r2SCAN+rVV10 run on pseudomorphic Ag on bare TiN(100) finished: biaxial misfit strain relative to the film's own fcc (100) plane (tensile positive) = 3.6 %
PBEsol run on O-deficient orthorhombic Pca2_1 HfO2 with uncompensated vacancies on 3.12% of the O sites, (001) film at 0% biaxial strain, Hf32O62 cell (remark: not checked against measurements) finished: lattice parameter a = 5.227 Å, unit-cell edge b = 5.014 Å, unit-cell parameter c = 5.023 Å
scalar-relativistic r2SCAN run on isolated neutral Cd–Os atom pair, lowest electronic state found, the interaction energy over the bare nuclei's repulsion (remark: not checked against measurements) finished: screening function φ(0.4 Å) = 0.0617, screening function φ(0.45 Å) = 0.0480, screening function φ(0.5 Å) = 0.0380, screening function φ(0.6 Å) = 0.0249, screening function φ(0.7 Å) = 0.0166, screening function φ(0.8 Å) = 0.0111
HSE06 run on α-GeSe (Pnma), Ru interstitial (remark: a lower state may be missing; less sure for a partly filled d or f shell; a charge may not be stable; this method missed its lab check) finished: trap level Et − Ev (-1/0) = 0.83 eV, trap depth Ec − Et (-1/0) = 0.54 eV, trap level Et − Ev (-2/-1) = 0.91 eV, trap depth Ec − Et (-2/-1) = 0.46 eV